Calculated properties

Task: estimate the HISS result for hexagonal Ge1 Ru3 (space group P6_3/mmc, #194).
Answer: calculated band gap 0.0 eV

Q: What does PBEsol give for the (001) surface of CrCoP (space group Pnma) (6.6 Å film)?
A: The calculated band gap is 0.0 eV.

Q: What does HSE06 give for a (010)-oriented orthorhombic Ga2 Ni1 Sc1 surface (space group Cmcm, #63) (18.9 Å film)?
A: The calculated band gap is 0.0 eV.

Task: estimate the HSE06 result for triclinic Hg1 S1 Se2 Zn2 (space group P1, #1).
Answer: calculated band gap 1.4 eV

Task: estimate the PBEsol result for a (110)-oriented cubic Au1 W1 surface (space group Pm-3m, #221) (13.6 Å film).
Answer: calculated band gap 0.0 eV

Q: What does HSE06 give for the (110) surface of La2ZnIn (space group P4/mmm) (13.3 Å film)?
A: The calculated band gap is 0.0 eV.

Q: What does r2SCAN+rVV10 give for a (100)-oriented tetragonal Au1 Ba1 Ni1 Sn2 surface (space group P4/nmm, #129) (7.0 Å film)?
A: The calculated band gap is 0.0 eV.

Task: estimate the HSE06 result for a (100)-oriented tetragonal Cu1 O6 Os1 Sr2 surface (space group I4/m, #87) (5.3 Å film).
Answer: calculated band gap 1.6 eV

Task: estimate the HSE06 result for monoclinic Ag3 Cu2 Li1 P2 S8 (space group C2, #5).
Answer: calculated band gap 2.7 eV

Task: estimate the r²SCAN result for the (11-20) surface of Pt2CuIn4 (space group R-3m) (4.3 Å film).
Answer: calculated band gap 0.0 eV

Task: estimate the HISS result for a (110)-oriented tetragonal Ag1 In2 Sc3 surface (space group P4/mmm, #123) (4.7 Å film).
Answer: calculated band gap 0.0 eV

Task: estimate the GW (G0W0 from PBEsol) result for HfPt2S6 (space group R-3).
Answer: calculated band gap 2.0 eV

Task: estimate the LDA result for orthorhombic Ag2 Au1 Ca3 P1 Sb2 (space group Amm2, #38).
Answer: calculated band gap 0.0 eV

Q: What does HISS give for a (110)-oriented monoclinic Ba1 Bi2 In3 surface (space group C2/m, #12) (15.9 Å film)?
A: The calculated band gap is 0.0 eV.

Q: What does LDA give for a sheet of stibnite Sb2S3 (space group Pnma) (1 layer)?
A: The calculated band gap is 1.2 eV.
In the lab, bulk Sb2S3 (stibnite, Pnma) shows a band gap of 1.72 eV.

Q: What does SCAN0 give for orthorhombic Al1 Bi1 O4 (space group Cmmm, #65)?
A: The calculated band gap is 2.3 eV.